DFT results

HISS run on near-interfacial oxygen vacancy in the Al2O3/Ge(001) system, Al2O3 on the top face of Ge(001), site bonded to 1 Al plus 1 Ge in the amorphous Al2O3, 1.4 Å from interface 1 (remark: one site in one model; a metastable level in HSE06; includes a wider rearrangement of the stack; the carrier is trapped on other atoms nearby; not converged with the cell's size; a lower structure may be missing; the same calculation in HSE06 missed its lab check) finished: ε(+2/+1) − E_VBM, Ge = 0.52 eV
r²SCAN-D4//ωB97X-D3(BJ) run on gas-phase dissociative ionization e⁻ + Ta(NtBu)(OH)2 → Ta(NtBu)(OH) + OH⁺ + 2 e⁻ (remark: not checked against measurements) finished: thermochemical onset at 0 K = 18.55 eV